{"formula": "Sn(NMe2)4/bare Ta(110)", "case": "coverage 0.81 per nm², reacted: split into SnC6H18N3 (on Ta), C2H4N (on Ta) and 2 × H (on Ta), 1 Sn-N and 2 C-H bonds opened", "xc": "r2SCAN+rVV10", "Σq_Bader over the original adsorbate atoms [e]": -3.19, "Δφ upon adsorption [eV]": -1.30}